First-principles data

Task: estimate the hybrid DFT (HSE06) result for a 2D form of Zr2TiSe6.
Answer: calculated band gap 0.9 eV